First-principles data

crystal	space group	case	method	result
orthorhombic Al3B2As5	Imm2	+1.5% biaxial strain in the (100) plane	PET-MAD-S 1.6+D3(BJ) (machine-learned potential)	energy relative to the unstrained structure 5.536 meV atom⁻¹; ⟨σ∥⟩ (tension positive) 3.101 GPa
MgZn3STeSe2	Pmm2	-	WC	computed E_gap 0.9 eV